DFT results

Ga2GdNi in Cmmm, (001) slab by r2SCAN => specific surface energy 1.47 J/m2
CePd2In6Sn in I4/mmm, (105) surface by RPBE => specific surface energy 0.61 J/m2
GaTi6Zn in P-6m2, (10-10) slab by r2SCAN => specific surface energy 1.65 J/m2
C4TaV5 in C2/m, (100) slab by r2SCAN => specific surface energy 2.10 J/m2